First-principles data

[LAK on r2SCAN geometries] MgZnO2 (Pmc21) with Mo on 3.12% of the Mg sites (6.6×10²⁰ cm⁻³), ordered alloy, periodic array of neutral dopants, at the undoped r2SCAN lattice, site symmetry 1, no spin-orbit coupling (remark: not checked against measurements; another form is close in energy, and other methods may prefer it): average energy above EV of the second-lowest majority-spin Mo d-derived level in the CB = 4.71 eV, E_min − E_VBM of the second-lowest majority-spin Mo d level in the conduction band = 4.55 eV, upper edge of the second-lowest majority-spin Mo d resonance in the conduction band relative to the VBM = 5.00 eV, filling of the second majority-spin Mo d level counted up from the lowest, in the conduction band = 0.0 %, localisation on Mo of the next-to-lowest majority-spin Mo d level in the conduction band = 49 %